Computed values

With LAK on r²SCAN geometries, we obtain for an In atom (neighbours O at 2.10, 2.14, 2.19 and 2.37 Å; nearest metal In at 3.06 Å; 2.04 Å from the defect) with the most spin in its sphere at an O vacancy (charge +1; the missing O was bonded to 3 In; nearest metals In at 2.0 Å, In at 2.3 Å, In at 2.4 Å, Ga at 3.3 Å and Ga at 3.7 Å) in reduced-density amorphous InGaZnO4 (ρ = 4.75 g cm⁻³) (remark: not checked against measurements; a learned potential made the glass; the isotropic part lacks core polarization; this form is never the stable one in HSE06) an isotropic ¹¹⁵In hyperfine coupling of 3810 MHz, a principal ¹¹⁵In hyperfine value (smallest in size) of 3739 MHz, a principal ¹¹⁵In hyperfine value (middle in size) of 3750 MHz and a principal ¹¹⁵In hyperfine value (largest in size) of 3940 MHz.
Calculations on an In atom (neighbours O at 2.14, 2.17, 2.25, 2.27 and 2.64 Å; nearest metal Zn at 2.84 Å; 1.81 Å from the defect) with the most spin in its sphere at an O vacancy (charge +1; the missing O was bonded to 2 In and 1 Zn; nearest metals Zn at 1.7 Å, In at 1.8 Å, In at 2.3 Å, In at 3.3 Å and Zn at 3.6 Å) in amorphous In-Zn oxide (In:Zn = 1:2) with r2SCAN meta-GGA (remark: not checked against measurements; a learned potential made the glass; this method's Ga and In couplings were 30 to 70% too small in two measured radicals; the isotropic part lacks core polarization; this form is never the stable one in HSE06) yield an isotropic ¹¹⁵In hyperfine coupling of 2048 MHz, a principal ¹¹⁵In hyperfine value (smallest in size) of 1977 MHz, a principal ¹¹⁵In hyperfine value (middle in size) of 1981 MHz and a principal ¹¹⁵In hyperfine value (largest in size) of 2187 MHz.
Calculations on the metal with the most spin at an O vacancy (charge +1) in In2O3 in the amorphous phase with r2SCAN meta-GGA (remark: not checked against measurements; a learned potential made the glass; this method's Ga and In couplings were 30 to 70% too small in two measured radicals; the isotropic part lacks core polarization; such forms are almost never the stable ones; most sites may ionize in a larger cell) yield an isotropic ¹¹⁵In hyperfine coupling (mean over 6 sites where that is In) of 2450 MHz, an isotropic ¹¹⁵In hyperfine coupling (lowest of 6 sites where that is In) of 1735 MHz, an isotropic ¹¹⁵In hyperfine coupling (highest of 6 sites where that is In) of 3465 MHz and a scatter (1σ) of the isotropic ¹¹⁵In hyperfine coupling (over 6 sites where that is In) of 745 MHz.
Calculations on an In atom (neighbours O at 2.03, 2.09, 2.13 and 2.19 Å; nearest metal In at 3.05 Å; 2.3 Å from the defect) at an O vacancy (charge +1; the missing O was bonded to 2 In and 2 Zn; nearest metals Zn at 2.0 Å, In at 2.1 Å, In at 2.3 Å, Zn at 2.4 Å and In at 3.2 Å) in In-Ga-Zn oxide (amorphous, 1:1:2 metal atomic ratio) with r2SCAN meta-GGA (remark: not checked against measurements; a learned potential made the glass; this method's Ga and In couplings were 30 to 70% too small in two measured radicals; the isotropic part lacks core polarization; this form is never the stable one in HSE06) yield an isotropic ¹¹⁵In hyperfine coupling of 489 MHz, a principal ¹¹⁵In hyperfine value (smallest in size) of 475 MHz, a principal ¹¹⁵In hyperfine value (middle in size) of 480 MHz and a principal ¹¹⁵In hyperfine value (largest in size) of 512 MHz.